Calculated properties

Compound; Symmetry; System; Theory; Remark; Result
normal spinel MgAl2O4; -; Ni at an interstitial site (Ni_i); r2SCAN with HSE06 band edges; "a lower state may be missing; such peaks were too low in GaN"; photoluminescence peak energy for radiative recombination of a valence-band hole with the defect in charge state +1 2.29 eV
tetragonal BaTiO3; P4mm; Gd incorporated on the Ti sublattice (Gd_Ti); r2SCAN with HSE06 band edges + a polaron self-interaction correction; "the perfect host is probably unstable at 0 K; a charge may not be stable; such peaks were too low in GaN; this method missed its lab check on levels"; free-to-bound emission peak (radiative electron capture, initial q = 0) 2.04 eV
ordered Mg0.5Zn0.5Se; P-4m2; Si incorporated on the Se sublattice (Si_Se), alloy with an ordered atomic arrangement; r2SCAN+rVV10 with HSE06 band edges; such peaks were too low in GaN; photoluminescence peak energy for radiative recombination of a valence-band hole with the defect in charge state -1 1.29 eV
ordered In0.25Al0.75P; P-43m; Ba incorporated on the Al sublattice (Ba_Al), alloy with an ordered atomic arrangement; r2SCAN with HSE06 band edges + a polaron self-interaction correction; "such peaks were too low in GaN; this method missed its lab check on levels"; free-to-bound emission peak (radiative electron capture, initial q = 0) 1.04 eV